Calculated properties

At the r2SCAN+rVV10 level, PtS2Zn (Pnnm, orthorhombic) shows an enthalpy of formation of -0.65 eV atom⁻¹.

At the DFT (r2SCAN) level, Al8Fe4Ho (I4/mmm, tetragonal) shows an enthalpy of formation of -0.38 eV atom⁻¹.

At the r2SCAN+U level, Co3Cu2O5 (P-3m1, trigonal) shows an enthalpy of formation of -1.01 eV atom⁻¹.

At the hybrid DFT (HSE06) level, BiNbReO6 (Pc) shows an enthalpy of formation of -1.78 eV atom⁻¹.

At the DFT (PBEsol) level, ZrNb3Mn4Sb4 (P-43m) shows an enthalpy of formation of -0.14 eV atom⁻¹.

At the r2SCAN+rVV10 level, Y2Sc2ZrP3 (P4/nmm) shows an enthalpy of formation of -1.29 eV atom⁻¹.

According to DFT (r2SCAN), BNi2Pd6 (Pmmm, orthorhombic) has an enthalpy of formation of -0.10 eV atom⁻¹.

According to DFT (r2SCAN), MoO2Sc (P-1, triclinic) has an enthalpy of formation of -2.68 eV atom⁻¹.

At the DFT (r2SCAN) level, BeMn2 (I4/mcm, tetragonal) shows an enthalpy of formation of -0.06 eV atom⁻¹.

According to DFT (r2SCAN), BaCo2MgN2 (P42/mcm, tetragonal) has an enthalpy of formation of -0.32 eV atom⁻¹.

According to DFT (r2SCAN), S6Sc2SrTi (C2/m, monoclinic) has an enthalpy of formation of -2.06 eV atom⁻¹.

According to DFT (r2SCAN), AlBiO3 (Pnma, orthorhombic) (ISPIN = 1) has an enthalpy of formation of -2.21 eV atom⁻¹.